Computed values

DFT-PBEsol predicts that orthorhombic Si2CGe in Pmn2_1 ((001)-plane biaxial strain: +1.5%, cell clamped out of plane) has a N(E) within ~0.2 eV of EF of 0.180 states/eV per atom and an average of the two in-plane principal stresses (tension taken as positive) of 4.659 GPa. r²SCAN+rVV10 predicts that YRu3Si2 in P6/mmm (remark: doubtful: the k-mesh, or the interpolation on it, may be too coarse) has a N(E) within ~0.2 eV of EF of 0.849 states/eV per atom. DFT-PBEsol gives trigonal LaVTaO6 in P312 a N(E) within ~0.2 eV of EF of 0.726 states/eV per atom, a near-EF spin polarization of 100 % and a maximum site-projected spin moment of 0.795 Bohr magnetons. revTPSS predicts that hexagonal Ta2Nb3C5 in P-6m2 has a N(E) within ~0.2 eV of EF of 0.794 states/eV per atom. rVV10+SOC predicts that tetragonal CuInO2 in I4mm (8 GPa) has a N(E) within ~0.2 eV of EF of 0.237 states/eV per atom and a mean Fermi speed of 5.246 10⁵ m/s. DFT-PBEsol gives face-centered cubic Pd a N(E) within ~0.2 eV of EF of 2.126 states/eV per atom, a mean Fermi speed of 2.970 10⁵ m/s, a shear modulus (VRH average) of 53.95 GPa, a Young's modulus (Voigt–Reuss–Hill average) of 148.8 GPa, a C11 of 247.3 GPa and a C12 of 184.5 GPa. Experiment gives it a shear modulus of 50 GPa (fcc, 298 K, annealed), a Young's modulus of 112 GPa (fcc, 298 K), a C11 of 226 GPa (fcc, single crystal, 298 K) and a C12 of 176.1 GPa (fcc). r²SCAN+rVV10 predicts that monoclinic TiTa2NbN4 in P2/m has a N(E) within ~0.2 eV of EF of 0.422 states/eV per atom. DFT-PBE gives orthorhombic SnSi3C2Ge2 in Pmm2 a N(E) within ~0.2 eV of EF of 0.338 states/eV per atom. r²SCAN+rVV10 gives tetragonal Ba2InVO6 in P4/mmm (in the Ba2InNbO6 lattice) a N(E) within ~0.2 eV of EF of 0.090 states/eV per atom. DFT-PBEsol gives NbNiAl2 in I-4m2 (+3% shear strain between [110] and [001]) a N(E) within ~0.2 eV of EF of 0.845 states/eV per atom, a mean Fermi speed of 2.903 10⁵ m/s, an E(ε) − E(0) of 1.879 meV/atom and a shear stress of 1.443 GPa. rev-vdW-DF2 predicts that trigonal VSn2S6 in P-3m1 (2 GPa) (remark: doubtful: the average over energy may be far from the value at the Fermi level itself, and can even change the other way) has a N(E) within ~0.2 eV of EF of 0.310 states/eV per atom. DFT-PBE gives AgGaSeTe in P3m1 a N(E) within ~0.2 eV of EF of 0.364 states/eV per atom and a mean Fermi speed of 6.351 10⁵ m/s. r²SCAN+rVV10 gives Pt3Se4Te2 in P3m1 a N(E) within ~0.2 eV of EF of 0.292 states/eV per atom. DFT (LDA) predicts that rhombohedral Hf5CN4 in R-3m (under biaxial strain of -0.8% in the (0001) plane) has a N(E) within ~0.2 eV of EF of 0.288 states/eV per atom. DFT-PBE gives cubic Te in Pm-3m ((110)-plane biaxial strain: +1.5%, cell clamped out of plane) a N(E) within ~0.2 eV of EF of 0.611 states/eV per atom, an E(ε) − E(0) of 5.275 meV/atom and an average of the two in-plane principal stresses (tension taken as positive) of 1.548 GPa. DFT (LDA) gives alpha-SnO in P4/nmm (-1.6% biaxial strain in the (001) plane) a N(E) within ~0.2 eV of EF of 0.054 states/eV per atom. DFT-PBE gives RuNi3Si2 in P-3m1 a N(E) within ~0.2 eV of EF of 0.589 states/eV per atom. DFT-PBEsol predicts that cubic InBSF4 in F-43m has a N(E) within ~0.2 eV of EF of 0.074 states/eV per atom. vdW-DF-cx predicts that orthorhombic ZrPtSi2 in Pmn2_1 has a N(E) within ~0.2 eV of EF of 0.273 states/eV per atom. WC gives tetragonal La2ScO2 in I4/mmm (remark: doubtful: a missing or small moment may come from starting with too little spin, or none) a N(E) within ~0.2 eV of EF of 1.716 states/eV per atom. DFT-PBEsol gives orthorhombic Ti3WIrCu5 in Amm2 (8 GPa) a N(E) within ~0.2 eV of EF of 0.655 states/eV per atom. revPBE predicts that monoclinic IrNi3GeSi3 in Pm (under biaxial strain of -1.5% in the (001) plane) has a N(E) within ~0.2 eV of EF of 0.277 states/eV per atom. DFT (LDA) gives tetragonal WMoGeSi3 in P4mm (under biaxial strain of -2% in the (001) plane) a N(E) within ~0.2 eV of EF of 0.141 states/eV per atom, an E(ε) − E(0) of 17.84 meV/atom and an average of the two in-plane principal stresses (tension taken as positive) of -10.73 GPa. rev-vdW-DF2 predicts that orthorhombic SbB3N4 in Pmm2 (in the AlB3N4 lattice) has a N(E) within ~0.2 eV of EF of 0.353 states/eV per atom.